Within HSE06, AlGa2ScN4 (Pm) is found to have a calculated widest DOS gap near the Fermi level EF of 4.048 eV and a calculated energy of the lowest unoccupied state relative to the highest occupied state of 4.048 eV.